Simulation summary

[r2SCAN molecular dynamics] clean Cu(111) surface after addition of 18.2 Cl/nm², recoil ejection of Cl from the surface, topmost Cl, bonded to 2 Cu atoms of the slab, initial velocity along the outward normal, 0.66 nm² supercell, T = 0 K (remark: this method missed its lab check on differences between elements' cohesive energies; may be off, as the trajectory didn't conserve energy well; from the kinematics of one elastic head-on hit from behind, so not a sputtering threshold): E_min for He ions to deliver the threshold recoil = 11.7 eV, E_min for Ne ions to deliver the threshold recoil = 4.61 eV, E_min for Ar ions to deliver the threshold recoil = 4.27 eV, E_min for Kr ions to deliver the threshold recoil = 5.10 eV, E_min for Xe ions to deliver the threshold recoil = 6.36 eV, knock-on threshold (incident electron energy) = 64.7 keV